Simulation summary

With PET-MAD, on structures that it relaxed and DFT didn't, we obtain for the In4 Mn1 N4 O1(010) surface (No. 36) (remark: on the MnO side of (010), next to Mn) a barrier to splitting gaseous CH4 by a learned potential, which relaxed the structures of 0.30 eV, a barrier to splitting adsorbed CH4 by a learned potential, which relaxed the structures of 0.62 eV, a transition-state energy for splitting CH4 by a learned potential, which relaxed the structures of 0.30 eV and an energy of CH4's fragments side by side by a learned potential, which relaxed the structures of 0.26 eV.

With r2SCAN, we obtain for HfMnIr2 (Fm-3m) a volume of 16 Å³ per atom.

With r2SCAN, we obtain for Hf11 Ni1 O24 (No. 1) an energy of formation of -3.5 eV per atom.

Calculations on the Al2 Cu6 Ga4 Hf1(010) surface (No. 71) with r2SCAN (remark: on the HfGa4 side of (010), nearest to Ga and Hf) yield a barrier to splitting adsorbed NH3 in r2SCAN of 1.17 eV, a transition-state energy for splitting NH3 in r2SCAN of -0.17 eV and an energy of NH3's fragments side by side in r2SCAN of -0.85 eV.